Simulation summary

1. additional F atom in a-Ta36Si14N50, mean over cells: r2SCAN (remark: not checked against measurements; a cell of the glass isn't fully settled; the settled glass's own saddles weren't calculated, which makes the barrier unsure; a learned potential made the glass) zero-point correction to the activation energy of permeation (from F2 gas) 0.02 eV
2. indium zinc oxide (amorphous, 1 In per 3 Zn), Zn atom (bonded to 4 O; 3.69 Å from the defect) at an O vacancy (charge +2; the missing O was bonded to 1 In and 3 Zn; nearest metals Zn at 2.2 Å, Zn at 2.2 Å, In at 2.6 Å, Zn at 2.6 Å and Zn at 3.5 Å): LAK on r2SCAN geometries (remark: such values missed their lab check; a learned potential made the glass) quadrupole coupling C_Q of ⁶⁷Zn -18.0 MHz
3. the reaction RhCl(CO)* → RhCl* + CO* on Rh(211) precovered with 5.6 CO per nm², 1.07 nm² cell: RPBE//rev-vdW-DF2 (remark: an adsorbed state may be short-lived; the saddle has no imaginary mode on a rigid slab; the saddle is mainly another motion than the bond's breaking) activation barrier from the adsorbed reactant 0.18 eV
4. indium gallium oxide (amorphous, 1 In per 5 Ga), O atom (bonded to 1 In and 2 Ga at 1.88 to 2.17 Å), defect-free, quenched sample 8: HSE06 on r2SCAN geometries (remark: such values missed their lab check; a learned potential made the glass; the sign means little, as η is near 1) quadrupole coupling C_Q of ¹⁷O -3.19 MHz
5. ordered Mg0.5Zn0.5O (space group Pmc2_1, orthorhombic), substitutional Mn on the Mg site, an ordered alloy: r2SCAN local moment on the Mn atom (charge +1, in its PAW sphere) 3.65 μB, local moment on the Mn atom (charge 0, in its PAW sphere) 4.43 μB
6. reaction Al(CH3)3* → Al(CH3)2* + CH3* on Al-terminated γ-TiAl(110) precovered with 8.8 Cl per nm², 1.37 nm² cell: optB88-vdW//rev-vdW-DF2 (remark: the same calculation in rev-vdW-DF2 missed its lab check on clean surfaces' barriers; the surface itself rearranges; the layer rearranges into a lower form than its reference; the layer has a lower arrangement that the search missed; counts from the reactant's rearranged layer; the search may have missed a lower arrangement of the layer; may include a further rebuilding of the surface; the layer is metastable) reverse activation barrier from the separately adsorbed products 1.07 eV
7. Cu(111) with 9.1 nm⁻² of Cl added to the clean surface, one impact of a neutral 15 eV Ar atom, incident along the normal, aimed at a point 0.1 Å from the highest Cu atom, on a line that passes 1.83 Å from Cl 1.6 Å above the top and 1.97 Å from Cl 1.6 Å above the top, slab at 0 K, at the moment of the greatest force on the projectile: r2SCAN molecular dynamics (remark: one trajectory, not a mean) force on the projectile 10.7 eV/Å, kinetic energy of the projectile 6.44 eV
8. single Zn atom on S-deficient freestanding monolayer 1T-TiS2, one S atom removed from the top surface, at the transition state for passing through: r2SCAN+rVV10 height above the sheet's mid-plane -0.16 Å, Bader charge of Zn 0.36 e, shortest Zn-S distance 2.29 Å, shortest Zn-Ti distance 2.49 Å, deformation energy of the sheet 1.04 eV
9. ScF3(100) surface at a six-coordinate site, ligand transfer F* + SiCl2(CH3)2 → Cl* + SiFCl(CH3)2, which hands Cl to a top Sc atom (originally bonded to 6 F), 1.62 nm² cell: ωB97M-V//r2SCAN+rVV10 (remark: not checked against measurements; other bonds change too) reaction energy (from the most strongly bound state found to the separated products) 1.20 eV
10. low-cristobalite SiO2(101) (single-silanol coverage: 4.9 nm⁻²), band of the bend of OH bonded to Si (mixed with the Si-O stretch of OH bonded to Si; 2 modes per cell) at the reacting site after the step O-H* + Si(nPr)Cl3 → O-SiCl3* + C3H8, 1.6 nm² cell: PBEsol (remark: not checked against measurements; the product may have lower forms; rough, from few k-points) infrared intensity (per cell, summed over both in-plane directions) 240 km/mol
11. ZnO, substitutional Sc on the Zn site, in its lowest form at each charge: HSE06 (remark: not checked against measurements) change in formation energy at a hydrostatic volume change of -1.5% (charge +1, Fermi level at the valence band top) 80 meV, change in formation energy at a hydrostatic volume change of +1.5% (charge +1, Fermi level at the valence band top) -78 meV, change in formation energy at -2% biaxial strain in the (001) plane (charge +1, Fermi level at the valence band top) 169 meV, change in formation energy at +2% biaxial strain in the (001) plane (charge +1, Fermi level at the valence band top) -191 meV, change in formation energy at -1% strain under uniaxial stress along [100] (charge +1, Fermi level at the valence band top) 42 meV, change in formation energy at +1% strain under uniaxial stress along [100] (charge +1, Fermi level at the valence band top) -10 meV
12. a single Ru adatom at an A step (with a square microfacet) of Hf(0001): r2SCAN+rVV10 (remark: this method missed its lab check on barriers; the slab's magnetism may be an artefact) hopping barrier on the upper terrace 0.287 eV, hopping barrier along the step's foot 0.969 eV, barrier for descending the step by a hop, from its upper edge 0.587 eV, Ehrlich-Schwoebel barrier by a hop (descent saddle less terrace saddle) -0.028 eV, barrier for descending the step by exchange, from its upper edge 0.522 eV, Ehrlich-Schwoebel barrier by exchange (descent saddle less terrace saddle) -0.093 eV
13. arsenic substituted on a Si site at the CSL interface between C54-type TiSi2(001) and N-terminated TiN(111), one solute atom per 1.38 nm², matched at 7:19 surface cells, rotated by 4.2°, TiN strained by -3.1% and -3.6%, with a the shortest axis and c the longest: r2SCAN (remark: not checked against measurements; an idealized interface, with no sites tried inside the TiN) segregation energy from a substitutional site in bulk TiSi2 (negative if bound) (most stable site) -0.26 eV
14. pristine (010) facet of Pnma NiSi (smallest lattice constant b), Co atom (bonded to H and 6 C, and to 2 Si of the surface) of intact adsorbed CoCp2, coverage 0.89 per nm²: r2SCAN+rVV10 (remark: the thin slab distorts; the surface is metastable, as it has a lower form; partly dissociated, with a bond stretched by over 18%; a bond of the surface opens) bond length Co-H 1.67 Å, shortest bond length Co-C 2.07 Å, longest bond length Co-C 2.13 Å, shortest bond length Co-Si (to the surface) 2.29 Å, longest bond length Co-Si (to the surface) 2.41 Å, height above the adsorbate-free surface's top heavy atom 1.8 Å
15. wet-etch step in which aqueous F⁻ breaks the Si-N bond of the SiCN cluster model SiF3-NHSi(CH3)3, 3 further explicit waters, etchant at 1 mol/L, associative path: ωB97M-V/SMD//B3LYP-D4 (remark: this method missed its lab check; ωB97M-V's Si-N barriers are far below those from measured etch rates) gas-phase electronic part of the Gibbs energy barrier at 25 °C 52.0 kJ/mol, continuum solvation part of the Gibbs energy barrier at 25 °C -9.4 kJ/mol, zero-point part of the Gibbs energy barrier at 25 °C -6.0 kJ/mol, thermal enthalpy part of the Gibbs energy barrier at 25 °C -6.7 kJ/mol, entropic (-TΔS) part of the Gibbs energy barrier at 25 °C 15.7 kJ/mol
16. acetic acid adsorbed on bare 4H-SiC(11-20), coverage 0.93 per nm², intact: HSE06-D3//r2SCAN+rVV10 (remark: the same calculation in r2SCAN+rVV10 missed its lab check; at best metastable, as a reacted form is lower in r2SCAN+rVV10) adsorption energy (negative if bound) -2.34 eV